| formula | space group | case | theory | remark | result | experiment |
|---|---|---|---|---|---|---|
| Zn2SnPbAs2Sb2 | C2 | - | DFT-LDA | - | average volume per atom 28 Å³ per atom | - |
| Ca3Au8Sn3 | #2 | neutral Au vacancy (10-fold site), supercell size: 28 atoms | HSE | - | density of states within about 0.4 eV of the Fermi energy 0.324 states/eV per atom | - |
| PbSnS2 | P21/c | sheet, 1 layer | HISS | - | calculated lowest direct band-gap energy E_dir 2.592 eV | - |
| ZrSe2 | P63mc | sheet, 1 layer | LDA (VWN) | - | harmonic average of the effective mass of holes over crystal directions 0.165 m0 | - |
| Au2CuSn4(001) surface | #12 | d_slab = 5.9 Å | GGA-PBEsol | doubtful | work function Φ 4.3 eV | - |
| TiIrCoGe(100) surface | #119 | d_slab = 7.7 Å | SevenNet-l3i5 (machine-learned potential) | - | surface energy 1.6 J/m^2 | - |
| CuAl2Se4 | #121 | - | r²SCAN | - | cell parameter a 5.296 Å; unit-cell edge length c 11.66 Å; calculated density 4.401 g/cm³; ⟨dNN⟩ 2.401 Å; shortest interatomic distance 2.399 Å | - |
| Cs3SO4F | #215 | substitutional Cl on the F site, 1 out of 4 | HSE | doubtful: it includes the strain energy of another functional's geometry | energy of substitution 1.9 eV | - |
| ZrSnS2Te2 | #156 | substitutional In on the Sn site (next to 6 S), 1 out of 8 | r2SCAN+D3(BJ) | - | cell parameter a 3.837 Å; unit-cell edge length c 25.45 Å; mean dopant-site bond length (CN = 6) 2.661 Å; ΔV_atom/V_atom -0.650 % | - |
| Zr3AgZn2 | #123 | substitutional Hf on the Zr site (13-fold site), 1 out of 12 | GGA-PBEsol | doubtful: the k-mesh, or the interpolation on it, may be too coarse | cell parameter a 3.122 Å; unit-cell edge length c 11.23 Å | - |
| La2Ni2Ag | #127 | - | GGA-PBEsol | without LO-TO splitting | highest phonon wavenumber at q = 0 (without LO–TO splitting) 166 1/cm | - |
| Pb3Zr2TiO9 | #156 | neutral Ti-on-Pb antisite defect (site 2 of 3), supercell size: 30 atoms | TPSSh | - | calculated widest DOS gap near the Fermi level EF 1.864 eV; calculated highest occupied to lowest unoccupied eigenvalue gap 0.000 eV; total magnetic moment per cell 2 μ_B; largest single-site spin moment (m_max) 1.214 μ_B | - |
| La2Rh4Ge3Si | P-4m2 | neutral Ge vacancy (5-fold site), 30-atom cell, from the pure elements | GGA-PBEsol | - | formation energy E_f 3.5 eV | - |
| TiNi4(110) surface | #87 | d_slab = 11.9 Å | MEAM (force field) | - | surface energy 2.1 J/m^2 | - |
| HgZn2S3(110) surface | #4 | d_slab = 7.6 Å | DFT-LDA | - | CBM depth below vacuum 4.3 eV | - |
| CaGa3Al | #107 | substitutional Ge on the Al site, 1 out of 9 | HSE | - | density of states within about 0.4 eV of the Fermi energy 0.207 states/eV per atom | - |
| TaRuCoZn | #216 | neutral Ta-on-Co antisite defect, 32-atom supercell, referenced to the pure elements | MACE-MPA-0 (machine-learned potential) | - | formation energy E_f 1.8 eV | - |
| HfTiNbSn | #99 | - | PET-OMat-S (machine-learned potential) | - | incompressibility 118 GPa | - |
| BaCuO2 | P3121 | neutral Cu vacancy, 36-atom cell | r2SCAN+D3(BJ)-ATM | - | density of states within about 0.4 eV of the Fermi energy 0.472 states/eV per atom | - |
| Tl2Cu2SnSe4 | #42 | - | HSE | - | cell parameter a 11.21 Å; cell length b 11.94 Å; unit-cell edge length c 6.831 Å; calculated density 7.050 g/cm³; ⟨dNN⟩ 2.685 Å; shortest interatomic distance 2.429 Å | - |
| USbTe | P4/nmm | Re substituting for U, 1 in 8 | DFT-LDA | doubtful: it includes the strain energy of another functional's geometry | energy of substitution 3.5 eV | - |
| Cr2Ir9Ni | #123 | - | GGA-PBEsol | - | density of states within about 0.4 eV of the Fermi energy 0.918 states/eV per atom; spin polarization near EF 9.97 %; largest single-site spin moment (m_max) 0.870 μ_B | - |
| RbSnCl3(010) surface | #38 | d_slab = 11.4 Å | MS0 | doubtful: the cells may differ in a second way, such as a distortion that only some of them made, so their differences needn't come from the stated change | ionization potential (IP) 5.6 eV | - |
| La2HfO5 | #63 | neutral Hf vacancy, supercell size: 48 atoms | r2SCAN0 | - | calculated highest occupied to lowest unoccupied eigenvalue gap 2.795 eV; total magnetic moment per cell 4 μ_B; largest single-site spin moment (m_max) 0.754 μ_B | - |
| Mg2HgSe3(010) surface | #9 | d_slab = 6.4 Å | HSE | - | calculated lowest direct band-gap energy E_dir 2.811 eV | - |
| hexagonal GaN | - | substitutional Te on the Ga site, 1 out of 18 | GGA-PBEsol | - | total magnetic moment per cell 0.926 μ_B; largest single-site spin moment (m_max) 0.145 μ_B | - |
| RbSbF3Br(010) surface | #2 | d_slab = 6.8 Å | HSE | - | CBM depth below vacuum 1.7 eV | - |
| Ta2SnTe6 | #12 | - | rSCAN | - | density of states within about 0.4 eV of the Fermi energy 0.453 states/eV per atom | - |
| MgZnO2 | #21 | neutral Mg vacancy (site 2 of 2), supercell size: 24 atoms | GGA-PBEsol | - | calculated widest DOS gap near the Fermi level EF 1.775 eV; calculated highest occupied to lowest unoccupied eigenvalue gap 0.000 eV | Mg0.5Zn0.5O (alloy): band gap 4.5 eV (film, metastable solid solution) |
| A15 Nb3Sn | #223 | substitutional Y on the Nb site, 1 out of 24 | BLYP | doubtful: it includes the strain energy of another functional's geometry | energy of substitution 0.4 eV | - |
| HfNbZr2Ti4As4 | Amm2 | - | SCAN | - | density of states within about 0.4 eV of the Fermi energy 0.574 states/eV per atom | - |
| rhombohedral As2Te3 | - | sheet, 1 ML | MS2 | - | CBM effective mass 0.07 m0 | - |